Computed values

Q: What does HSE06 give for the Ti4CSb2 (001) surface in No. 139 (7.0 Å film) (remark: doubtful: it includes the strain energy of another functional's geometry)?
A: The surface energy γ is 0.71 J/m².